Simulation summary

MACE-MPA-0 (machine-learned potential) run on tetragonal IrTi finished: energy relative to the Cmmm structure = 9.91 meV/atom
SevenNet-0+D3(BJ) (machine-learned potential) run on Ta2O5 (tantalum(V) oxide) (Pbam) (remark: doubtful: it relaxed to a cell whose proportions differ from the given one's by over 8%) finished: energy relative to the Cmmm structure = 102.5 meV/atom
HSE12s run on ζ-V4C3 (remark: doubtful: it includes the strain energy of another functional's geometry) finished: energy relative to the Cmmm structure = -7.22 meV/atom